First-principles data

Formula, Symmetry, Case, Theory, Remark, Result, experiment
trigonal silver fulminate (AgNCO), R3̄, -, PBEsol, -, static dielectric constant 6.8, -
CsRbGeBr₄, I4mm, -2% (110) biaxial strain, r2SCAN, -, strain normal to the (110) plane 1.712 %, -
Ba₂PI, P3̄m1, -, vdW-DF-cx, -, volume 38.6 Å³/atom, -
intermetallic TaW₅Li₄, Cmmm, -, r²SCAN+D3(BJ), doubtful: the cell and its end members may not have kept one structure, energy of mixing from Ta3Li2 and W3Li2 in the I4/mmm structure 42.29 meV/atom, -
Sr2CaSe3, P-3m1, -, DD-RSH-CAM, -, calculated band gap 3.54 eV, -
AlRuAs (aluminum ruthenium arsenide), P4/nmm, -, HSE06, -, calculated band gap 0.00 eV, -
intermetallic NiPd₃Co₄, C222, -, r2SCAN, without LO-TO splitting, highest zone-center phonon 269 cm-1, -
TaRu, Pnma, -, r2SCAN, -, density of states within about 0.2 eV of the Fermi level 0.774 states/eV per atom, -
Ba₂BN₂Cl, R3̄m, -, PBEsol, without LO-TO splitting, highest zone-center phonon 1720 cm-1, -
Ag₂LiSb (silver lithium antimonide), P6₃/mmc, -, r²SCAN+D3(BJ), -, density of states within about 0.4 eV of the Fermi level 0.070 states/eV per atom, -
intermetallic Pt₂Cu₃, R3̄m, -, PBEsol, -, volume 13.1 Å³/atom, -
ordered Mg₀.₄Cd₀.₂Hg₀.₂Zn₀.₂Te, Cm, -, r2SCAN, -, transverse speed of sound in a polycrystal 1.695 km/s; elastic Debye temperature 176.0 K, -
In₂GaAl₃Sb₆ (indium gallium aluminum antimonide), C222, -, r2SCAN, -, lowest optical phonon at the zone centre (negative if imaginary) 47.97 cm⁻¹; mean lattice thermal conductivity at 300 K 16.25 W/(m K); mean lattice thermal conductivity at 300 K with a single isotope of each element 16.39 W/(m K), -
MoCo6Ga, P4/mmm, -, r2SCAN, -, calculated band gap 0.00 eV, -
ordered Sn₀.₃₇₅Si₀.₁₂₅Ge₀.₅, Pmm2, pressure: 1.5 GPa, r2SCAN, -, lattice constant a 4.172 Å; lattice constant b 4.207 Å; lattice constant c 11.95 Å; density 5.344 g/cm³; mean distance to the nearest neighbour 2.536 Å; shortest distance from Si to its first shell of neighbours 2.460 Å, -
In₄Sb₃Bi, P4̄3m, +1.5% (001) biaxial strain, PBEsol, -, "energy relative to the unstrained cell 2.296 meV/atom; mean in-plane stress, positive in tension 0.734 GPa", -
Y₂AlSi₂ (yttrium aluminum silicide), Immm, "+1% biaxial strain in (001), no Poisson relaxation", PET-OMAD-S (machine-learned potential), without LO-TO splitting, highest zone-center phonon 373 cm-1, -
Ti₄HfC₄ (titanium hafnium carbide), I4/m, -, OFR2, -, calculated band gap 0.00 eV, -
intermetallic V₂MoCr, F4̄3m, "+3% biaxial strain in (001), no Poisson relaxation", PET-OMat-S (machine-learned potential), -, "energy relative to the unstrained cell 34.01 meV/atom; mean in-plane stress, positive in tension 12.68 GPa", -
Ga3AlN4, R3m, -, MACE-MPA-0 (machine-learned potential), -, formation energy -0.75 eV/atom, -
SrLa2ZrO6, R3, -, r2SCAN, -, electron effective mass 0.71 m_e, -
In₄GaNAs₄, I4̄, -, HSE06, without LO-TO splitting, highest zone-center phonon 489 cm-1, -
MgTiO₃ (magnesium titanium oxide), Pnma, constrained to the MgSiO₃ lattice, PBEsol, -, lowest optical phonon at the zone centre (negative if imaginary) -97.64 cm⁻¹; mean electronic relative permittivity 6.037; long-wavelength refractive index (mean over directions) 2.457, "unstrained MgTiO3 (geikielite (hexagonal), R-3): refractive index = 2.19 (mean index)"
SrAg₂SnSi (strontium silver tin silicide), I4mm, -, HSE06, -, volume 23.0 Å³/atom, -